Computed values

Crystal  Symmetry  Functional  Result
SrPd4Pt  Cmmm  DFT-PBEsol  average distance d_avg from Pd to the 6 nearest atoms 2.679 Å
Cu5PdP2As2  Fmm2  DFT-PBEsol  average distance d_avg from Pd to the 6 nearest atoms 2.515 Å
PdPtSe4  P21/c  DFT-PBEsol  average distance d_avg from Pd to the 6 nearest atoms 2.557 Å; average distance d_avg from Pt to the 6 nearest atoms 2.534 Å